1. Ti2AlN in P6_3/mmc, bound O–vacancy pair, with the vacancy on the Ti site,: DFT (r2SCAN) (remark: not checked against measurements) log10 of the vacancy-to-host-atom ratio at which half of the oxygen is trapped at 100 °C -3.2, log10 of the vacancy-to-host-atom ratio at which half of the oxygen is trapped at 400 °C -2.0, log10 of the vacancy-to-host-atom ratio at which half of the oxygen is trapped at 800 °C -1.5